| crystal | space group | system | functional | remark | ionization potential (IP) [eV] |
|---|---|---|---|---|---|
| PbB2Se4 | I422 | (201) surface | r²SCAN | - | 5.57 |
| Ag2HgSiTe4 | I-42m | (001) surface | r²SCAN+rVV10 | - | 4.92 |
| Ba2LaPaO6 | Fm-3m | (210) facet | r²SCAN | - | 3.82 |
| Tl2ZnSnSe4 | I-42m | (110) facet | r²SCAN | - | 4.77 |
| Li2GeTe3 | Cmc2_1 | (100) facet | r²SCAN+rVV10 | - | 5.37 |
| CaPtF6 | R-3 | (01-12) facet | r²SCAN | - | 8.15 |
| Ca3AlAs3 | Pnma | (100) surface | r²SCAN+rVV10 | - | 3.56 |
| TbBr | R-3m | (0001) surface | r²SCAN+rVV10 | 4f levels left out | 4.72 |
| Ruddlesden-Popper Ba3Zr2S7 | I4/mmm | (001) facet | r²SCAN | - | 4.60 |
| albite NaAlSi3O8 | - | (100) facet | r²SCAN | - | 6.70 |
| ThHf2N4 | Pnma | (001) surface | r²SCAN | - | 4.28 |
| Li2ZnSnS4 | I-42m | (001) facet | r²SCAN+rVV10 | - | 4.68 |
| Na2ZnF4 | Pbam | (111) surface | r²SCAN | - | 6.94 |
| SrY2Te4 | P2/m | (111) surface | r²SCAN+rVV10 | - | 5.15 |
| Y8Sc7SbO24 | P-1 | (201) surface | r²SCAN | - | 4.47 |
| Cu2ZnGeTe2S2 | Pmn2_1 | (010) facet | r²SCAN | - | 4.93 |
| AgMoO2(AsO4) | P2_12_12_1 | (010) facet | r²SCAN | - | 7.22 |
| Mg2TeSe | R3m | (11-20) surface | r²SCAN+rVV10 | - | 5.98 |
| Pr2Ti3O8I2 | Pbcn | (110) surface | r²SCAN | 4f levels left out | 6.53 |
| YSb3Se6 | P21/m | (001) surface | r²SCAN+rVV10 | - | 5.54 |
| ordered Ge0.5Si0.5S2 | I-4 | (100) facet | r²SCAN+rVV10 | - | 6.36 |
| ordered Sr0.25Ca0.75O | I4/mmm | (100) facet | r²SCAN | - | 3.95 |
| NaTbSi2O6 | P-1 | (010) facet | r²SCAN | 4f levels left out | 6.38 |
| Ba4Mg(CN2)4F2 | P2_1/c | (100) facet | r²SCAN | - | 5.80 |